Calculated properties

According to DFT-PBEsol, BaCoRhP2 (barium cobalt rhodium phosphide) (I-4m2) has a density of states within about 0.2 eV of the Fermi level of 0.772 states/eV per atom, a shear modulus (Hill average) of 54.22 GPa, a Young's modulus (Hill average) of 136.8 GPa, an elastic constant C11 of 178.0 GPa, an elastic constant C12 of 63.21 GPa and an elastic constant C13 of 64.03 GPa. According to TM, Cd5Sn3 intermetallic (P4/mmm) (remark: doubtful: the cell isn't fully relaxed) has a density of states within about 0.2 eV of the Fermi level of 0.409 states/eV per atom.